Calculated properties

Crystal & Space group & Functional & Remark & Formation energy [eV per atom] \\
\hline
SrCu2Sn & R-3m & HSE & doubtful: it includes the strain energy of another functional's geometry & -0.3 \\
Mo$_2$InKO$_8$ & P$\bar{3}$m1 & GGA-PBEsol & - & -2.0 \\
CsRbLi2S2 & P4mm & r²SCAN+D4 & - & -1.4 \\
Pd$_3$Mo & Pmmn & r²SCAN & - & -0.1 \\
MgHg2Te3 & P3m1 & GAM & - & -0.2 \\
InZr$_2$N & R$\bar{3}$m & RPA@r²SCAN & - & -1.1 \\
MgLu2SiO6 & R-3 & SCAN+rVV10 & - & -3.5 \\
AlGaIr$_2$ & P4/mmm & BEEF-vdW & - & -0.7 \\
AgAuLaGe$_2$ & I$\bar{4}$m2 & HSE & doubtful: it includes the strain energy of another functional's geometry & -0.6 \\
FeSr$_2$H$_6$ & Fm$\bar{3}$m & GGA-PBEsol & - & -0.6 \\
Zn$_2$AgSc & Fm$\bar{3}$m & DFT-LDA & - & -0.3 \\
Nb$_2$Hf$_2$CN & Cmmm & r²SCAN+SOC & - & -0.9 \\